Computed values

AgZn2GaS4, (100)-oriented film, approximately 11 Å in thickness, {110}-oriented in the parent tetragonal frame, selenium in place of the outermost sulfur by DFT-PBEsol → average nearest-neighbour interatomic distance 2.290 Å, separation of the outermost nuclei along the surface normal 11.49 Å, distance from a substituent to the closest unsubstituted atom of the slab 2.277 Å
tetragonal SrCo2PAs [#107], (100)-oriented surface, 3.8 Å slab by DFT-PBEsol → average nearest-neighbour interatomic distance 2.345 Å, geometric slab thickness excluding atomic radii 3.750 Å, shortest interatomic contact 2.113 Å
tetragonal BaMnRuP2 [#119], (100)-oriented surface, 7.8 Å slab by DFT-PBEsol → average nearest-neighbour interatomic distance 2.457 Å, geometric slab thickness excluding atomic radii 6.251 Å, shortest interatomic contact 2.233 Å
triclinic Gd3CuO6 [#2], (110)-oriented surface, 11.8 Å slab by DFT-PBEsol (remark: doubtful: the cells may differ in a second way, such as a distortion that only some of them made, so their differences needn't come from the stated change) → average nearest-neighbour interatomic distance 2.030 Å, geometric slab thickness excluding atomic radii 10.64 Å, shortest interatomic contact 1.832 Å
tetragonal SrCuGaSi2 [#119], (100)-oriented surface, 8.5 Å slab by DFT-r2SCAN → average nearest-neighbour interatomic distance 2.585 Å, geometric slab thickness excluding atomic radii 6.832 Å, shortest interatomic contact 2.411 Å
trigonal InCdTiCl6 [#149], (11-20)-oriented surface, 13.2 Å slab by DFT-HSE06 → average nearest-neighbour interatomic distance 2.474 Å, geometric slab thickness excluding atomic radii 13.07 Å, shortest interatomic contact 2.210 Å
hexagonal trinickel carbide (Ni3C) [#182], (11-20)-oriented surface, 11.3 Å slab by DFT-r2SCAN → average nearest-neighbour interatomic distance 1.846 Å, geometric slab thickness excluding atomic radii 10.33 Å, shortest interatomic contact 1.781 Å
tetragonal SrLa4 [#139], (110)-oriented surface, 7.8 Å slab by DFT-r2SCAN → average nearest-neighbour interatomic distance 3.532 Å, geometric slab thickness excluding atomic radii 6.158 Å, shortest interatomic contact 3.391 Å
tetragonal BaCuAs [#109], (110)-oriented surface, 4.7 Å slab by DFT-HSE06 → average nearest-neighbour interatomic distance 2.617 Å, geometric slab thickness excluding atomic radii 3.626 Å, shortest interatomic contact 2.312 Å
hexagonal Ti6SnSb2 [#189], (10-10)-oriented surface, 6.2 Å slab by DFT-r2SCAN → average nearest-neighbour interatomic distance 2.763 Å, geometric slab thickness excluding atomic radii 4.275 Å, shortest interatomic contact 2.718 Å
hexagonal La3Ir2PtSn3 [#189], (10-10)-oriented surface, 13.0 Å slab by DFT-r2SCAN → average nearest-neighbour interatomic distance 2.852 Å, geometric slab thickness excluding atomic radii 11.71 Å, shortest interatomic contact 2.681 Å
orthorhombic Pd3Ag4 [#71], (100)-oriented surface, 4.2 Å slab by DFT-r2SCAN → average nearest-neighbour interatomic distance 2.750 Å, geometric slab thickness excluding atomic radii 2.812 Å, shortest interatomic contact 2.632 Å